Calculated properties

We ran optB86b-vdW on r2SCAN geometries on dissolved Be in NbN (P-6m2, #187) (chemical potentials bounded by the elemental phases or spontaneous vacancy formation, competing compounds not considered) (remark: the same calculation in r2SCAN missed its lab check) and found that its equilibrium activation energy of diffusion by Nb vacancies, from its most stable site (Nb-rich) is 6.54 eV, its equilibrium activation energy of diffusion by N vacancies, from its most stable site (Nb-rich) is 5.71 eV, its equilibrium activation energy of diffusion by Nb vacancies, from its most stable site (N-rich) is 2.59 eV and its equilibrium activation energy of diffusion by N vacancies, from its most stable site (N-rich) is 12.44 eV.